the gas-phase dissociation Si2Me6 → SiMe3 + SiMe3 was studied in B2GP-PLYP-D3(BJ)//ωB97X-D3(BJ) (remark: not checked against measurements), where its ΔE_diss(0 K) equals 3.38 eV.

Within RPBE, the (331)[1-10] Σ19 symmetric tilt GB in CsCl-structured RuAl (remark: not checked against measurements) is found to have an interfacial energy of the grain boundary of 1.498 J m-2.

the gas-phase reaction La(OiPr)3 + NH3 → La(NH2)(OiPr)2 + iPrOH was studied in ωB97M(2)//PBE0-D3(BJ) (remark: not checked against measurements), where its enthalpy of reaction at 298 K equals 90.6 kJ mol⁻¹.

Within LAK on r2SCAN geometries, an O atom (bonded to 2 Ga and 1 Zn; 3.78 Å from the defect) at an O vacancy holding two H (charge +2; as one H on metal and a hydroxyl; the missing O was bonded to 1 In and 3 Zn; nearest metals Zn at 1.9 Å, In at 1.9 Å, Zn at 2.0 Å, Zn at 3.1 Å and Zn at 3.2 Å) in InGaZnO4 (amorphous, low density, 4.75 g/cm³) (remark: such values missed their lab check; a learned potential made the glass) is found to have a ¹⁷O quadrupolar coupling constant C_Q of 5.11 MHz.

the net reaction TaF5(gas) + 5 Al(CH3)3(gas) → Ta(solid) + 5 Al(CH3)2F(gas) + 5 CH3(gas) was studied in ωB97M-V with measured sublimation enthalpies (remark: this method missed its lab check), where its ΔH_298K for the reaction equals 6.45 eV.

An In atom (neighbours O at 2.10, 2.15, 2.16, 2.21, 2.24 and 2.28 Å; nearest metal Ga at 2.99 Å; 3.65 Å from the defect) at an O vacancy (charge +1; the missing O was bonded to 1 In, 1 Ga and 1 Zn; nearest metals Zn at 2.1 Å, In at 2.4 Å, Ga at 2.4 Å, Ga at 2.6 Å and Zn at 3.2 Å) in amorphous In-Ga-Zn oxide (In:Ga:Zn = 3:2:1) was studied in DFT-r2SCAN (remark: a learned potential made the glass; this form is never the stable one in HSE06), where its s-channel spin population in the atom's projector augmented-wave sphere equals 0.002 electrons, its spin-up minus spin-down p occupancy of the atom's PAW sphere equals 0.001 electrons and its d spin density integrated over the atom's PAW sphere equals 0.000 electrons.

Within ωB97M-V//ωB97X-D3(BJ), gaseous ScF (name: scandium monofluoride) (remark: spin-contaminated) is found to have an adiabatic IE of 6.46 eV.

A Zn atom (bonded to 5 O; to 4 O without the defect; 3.00 Å from the defect) at interstitial H (charge -1; as a hydroxyl; nearest metals Zn at 2.6 Å, In at 2.7 Å, In at 2.7 Å, In at 2.8 Å and Zn at 3.0 Å) in amorphous In-Ga-Zn oxide (In:Ga:Zn = 2:1:2) was studied in LAK on r2SCAN geometries (remark: such values missed their lab check; a learned potential made the glass; metals trap two of the electrons, and in HSE06 such forms are almost never as stable as charge +1; includes a lasting rearrangement of the glass), where its zinc-67 quadrupolar coupling C_Q equals 29.0 MHz.